Simulation summary

When N on O's site in HfZrO4 [Pc] (on the O site with 2 Hf + 1 Zr neighbours at a mean 2.11 Å, net spin 1 μB at charge +2 and 0 μB at charge +1, in a metastable form at charge +2) is calculated with HSE06 + one-dimensional multiphonon theory (remark: the host also self-traps holes; from an extrapolated curve; other routes probably dominate; such values missed their lab check badly, and real capture can be far faster), the direct MPE hole capture cross section at room temperature (initial charge +1) is 1.7e-18 cm², the direct MPE hole capture cross section at 150 K (initial charge +1) is 4.9e-19 cm², the direct MPE hole capture cross section at 450 K (initial charge +1) is 2.8e-18 cm², the C_p (300 K, direct multiphonon capture, defect charge q = +1 before capture) is 1.2e-11 cm³/s and the apparent activation energy E_σ for hole capture at charge +1, from the cross-section near 300 K is 0.04 eV. We ran r2SCAN+rVV10 on perovskite-type BaTiO3 in which strontium replaces 4 of the barium atoms and zirconium replaces 4 of the titanium atoms in 8 formula units (one quasi-random cell, stress-free, space group P1, pseudocubic axes a ≤ b ≤ c) (remark: not checked against measurements; the cell is polar, so this may be a frozen ferroelectric's response; includes local shifts around the defects) and found that its ionic dipole moment per unit volume from formal charges is 13.0 μC/cm2. When CH3OH* → CH3* + OH* on Mo(321) precovered with 7.2 Cl atoms/nm² (1.11 nm² cell) is calculated with rev-vdW-DF2 (remark: this method missed its lab check on clean surfaces' barriers; any barrier to entering the layer is left out), the transition-state energy relative to the gas-phase reactant is 0.00 eV. We ran DFT-PBEsol on the band of the C-C stretch of C bonded to three C and Ru (mixed with the antisymmetric deformation of CH3 bonded to C; one mode per cell) at the reacting site after the step Ru(dmbd)(CO)3 → Ru(dmbd)(CO)2* + CO* (dmbd = 2,3-dimethylbutadiene) on clean W(110) surface (1.1 nm² cell) (remark: such values missed their lab check in r2SCAN+rVV10; the product may have lower forms) and found that its harm. freq. is 1377 cm^-1. When an intermediate of the gas-phase oxidative addition RhCp + PH3 → RhH(PH2)Cp (triplet, with both the old and the new bonds) is calculated with PW6B95-D3(BJ)//ωB97X-D3(BJ) (remark: not checked against measurements), the enthalpy relative to the separated reactants at 298 K is -111.6 kJ mol⁻¹. We ran HSE06 ΔSCF on r2SCAN geometries on an O atom (of a hydroxyl; neighbours Ga at 2.01 Å (which has 4 O), Ga at 2.01 Å (3 O); H at 0.970 Å; 0.97 Å from the defect) at interstitial H (charge -1; as a hydroxyl; nearest metals Ga at 2.4 Å, Ga at 2.5 Å, Ga at 2.6 Å, Ga at 3.1 Å and Ga at 3.2 Å) in amorphous Ga-Zn oxide (Ga:Zn = 5:1) (remark: a learned potential made the glass; metals trap two of the electrons; includes a lasting rearrangement of the glass; without the cell's charged background, about 0.2 eV higher per unit of positive charge) and found that its O 1s chemical shift in binding energy, referenced to the average of all O sites in the defect-free film is 1.39 eV. We ran DFT-r2SCAN on diffusion of the pair of substitutional As and a vacancy on Si sites along the (011) twin boundary in C54 TiSi2 (with a the shortest axis and c the longest) (remark: not checked against measurements) and found that its migration energy barrier in the [100] direction is 1.36 eV, its migration energy barrier in the [01-1] direction is 1.30 eV, its excess migration barrier over bulk for the easiest direction is 0.60 eV and its migration barrier in the easiest direction minus the bulk's, plus the segregation energy is 0.02 eV. We ran DFT-r2SCAN on a (110) slab of quicklime [Fm-3m, cubic] (15.2 Å slab, with a stepped cut in a cell of 4.79 × 6.78 Å) (remark: on a k-mesh that may miss the band edges) and found that its calculated slab E_g (incl. surface states) is 3.36 eV. When a Hf atom (bonded to 4 I, and to 3 Co of the surface) of intact adsorbed HfI4 on clean Co(0001) surface (coverage 1.19 per nm²) is calculated with RPBE ΔSCF on r2SCAN+rVV10 geometries (remark: not checked against measurements; about the mean of a spin-split line; less sure for a transition metal in a compound), the work-function-corrected Hf 4f7/2 binding energy shift vs. Hf with 4 bonded I neighbours in HfI4 vapour (Φ of the adsorbate-free surface added) is -2.77 eV. When an ordered monolayer of the carboxylic acid C7HF5O2 (R-COOH → RCOO* + ½ H2, R = pentafluorophenyl) on bare Ta(110) is calculated with rev-vdW-DF2 (remark: not checked against measurements; a small difference, which magnifies errors; at one density or more, a carboxylate has bent over, and binds through its carbon too), the differential reaction energy per molecule from 3.26 to 3.72 molecules/nm² (negative = favorable) is -1.9 eV and the differential reaction energy per molecule from 3.72 to 4.35 molecules/nm² (negative = favorable) is -3.1 eV. We ran DD-RSH-CAM on Cd_In in indium antimonide and found that its nearest-neighbour Cd–Sb distance, charge state -1 is 2.79 Å and its off-centre displacement of the Cd atom at charge -1 is 0.02 Å. When Zn2SnO4 (P4122) with 6.25% of the Zn sites occupied by Ge (1.5×10²¹ cm⁻³) (periodic array of neutral dopants, site beside 4 O, at the undoped r2SCAN lattice, site symmetry 2, no spin-orbit coupling) is calculated with DFT-r2SCAN (remark: not checked against measurements; another form is close in energy, and other methods may prefer it; the conduction band edge is ill-defined), the doping-induced shift of the lowest level of the split conduction band edge is -0.839 eV, the fraction of conduction-band-edge spectral weight in the lowest of the split levels is 60 %, the ΔE of the second-lowest split CBM level (doped minus undoped) is 0.860 eV and the CB-edge spectral weight in the 2nd-lowest split level is 39 %. When one H2O molecule in amorphous GeSe is calculated with rev-vdW-DF2 on r2SCAN+rVV10 geometries (remark: not checked against measurements; a learned potential made the glass), the E_sol (most stable site, vs. free gas, < 0 if bound, median of 5 cells) is -0.46 eV. We ran r2SCAN ΔSCF on r2SCAN+rVV10 geometries on a surface O atom (bonded to 3 La, and to Si of the adsorbate; 0.6 Å above the adsorbate-free surface's top heavy atom) beside reacted SiHCl3 (split into Cl2HSi (on La and O) and Cl (on La)) on bare hexagonal La2O3(0001) (coverage 0.83 per nm²) (remark: its lab check passed, but had no case like this; the substrate's O line converged slowly; other products may be lower; a little less sure, as it converged slowly) and found that its ΔE_B(O 1s) relative to the substrate line is 2.62 eV and its final-state (screening) contribution to the O 1s binding energy shift from the substrate line is 0.98 eV. We ran PBEsol on rescaled r2SCAN geometries on Br bound to the Ti vacancy in titanium aluminide [P4/mmm, tetragonal] (Br next to 4 Ti and 8 Al, including the vacancy's formation, Br taken from HBr with release of H2, removed Ti referred to the pure element) (remark: not checked against measurements; run without spin, though r2SCAN would give the crystal moments) and found that its E_sol (no ZPE) is 2.20 eV and its solution energy including r2SCAN zero-point energy is 2.19 eV. We ran rev-vdW-DF2 on the reaction Pt(CH3)2(cod)* → Pt(cyclo[CH2CH2CHCHCH2CHCHCH])(CH3)2* + H* on Pt(111) (cod: 1,5-cyclooctadiene) (remark: this method missed its lab check; it probably has a faster way to split) and found that its activation energy from the adsorbed reactant is 0.51 eV and its transition-state energy relative to the gas-phase reactant is -1.59 eV. We ran DFT-r2SCAN on Ar trapped at a vacancy of Si in CoSi2 [Fm-3m] (Ar next to 4 Co and 6 Si) and found that its QTAIM atomic charge q(Ar) is -0.14 e and its Bader atomic volume of argon is 14.6 Å^3. We ran LAK on r2SCAN geometries on a Zn atom (bonded to 5 O; 3.01 Å from the defect) at interstitial H (charge -1; as a hydroxyl; nearest metals Ga at 2.4 Å, Ga at 2.5 Å, Ga at 2.6 Å, Ga at 2.8 Å and Zn at 3.0 Å) in amorphous ternary oxide containing gallium and zinc in a mole ratio of 2 to 1 (remark: such values missed their lab check; a learned potential made the glass; metals trap two of the electrons; includes a lasting rearrangement of the glass) and found that its ⁶⁷Zn quadrupole coupling constant (C_Q) is 14.9 MHz. When adsorbed O atom on O-precovered Ir(211), precoverage 5.5 × 10¹⁴ cm⁻² (1.09 nm² cell) is calculated with rev-vdW-DF2, the closest O(ads)–Ir(surf) contact is 1.93 Å. When Ru(dmpd)2* → Ru(CH3C(CH)CHC(CH2)CH3)(dmpd)* + H* on Ru(0001) + 7.5 NH/nm² (1.59 nm² cell, dmpd: 2,4-dimethylpentadienyl) is calculated with rev-vdW-DF2 (remark: this method missed its lab check on clean surfaces' barriers; the layer has a lower arrangement that the search missed; it binds differently on the clean surface), the E_TS(covered) − E_TS(clean), both relative to the gas phase is 1.53 eV. We ran r2SCAN on HSE06 geometries on the V_Ga-O_P associate in gallium phosphide (charge -1, spin 1/2, about C1 symmetry, nucleus: Ga with 4 P at 2.34 to 2.38 Å, 2.34 Å from the atom with the most spin) (remark: the isotropic part lacks core polarization; in a test radical the isotropic part was over 25% off the all-electron value) and found that its ⁶⁹Ga isotropic hyperfine coupling is -36.5 MHz and its ⁶⁹Ga anisotropic hyperfine parameter b (A∥ = a + 2b) is 0.96 MHz. We ran binary-encounter-Bethe (BEB) theory on G0W0 levels//ωB97X-D3(BJ) on gaseous GeMeBr2 (name: dibromo(methyl)germanium) (remark: not checked against measurements) and found that its total cross section for ionization by electron impact at 70 eV is 15.4 Å², its total cross section for ionization by electron impact at 100 eV is 14.4 Å², its total cross section for ionization by electron impact at 200 eV is 10.7 Å², its total cross section for ionization by electron impact at 500 eV is 5.94 Å² and its total cross section for ionization by electron impact at 1000 eV is 3.52 Å². When the gas-phase protolysis SiH(N(CH3)2)3 + HBr → SiHBr(N(CH3)2)2 + HN(CH3)2 is calculated with ωB97M-V//ωB97X-D3(BJ) (remark: this method missed its lab check on activation energies), the singlet TS enthalpy at 298 K with respect to the isolated reactants (step 2 of 2) is -19.9 kJ mol⁻¹. When the band of the antisymmetric Si-O stretch of O bonded to two Si (one mode per cell) at the reacting site before the step O-SiMe3* + Si2Cl6 → O-Si(SiCl3)Cl2* + SiMe3Cl (earlier: SiMe3(NMe2) binds at O-H and loses NMe2 as HNMe2; SiCl3 = trichlorosilyl) on α-cristobalite SiO2(101) surface with 4.9 single silanol groups per nm² (1.6 nm² cell) is calculated with DFT-PBEsol, the average length of the stretching bonds is 1.637 Å.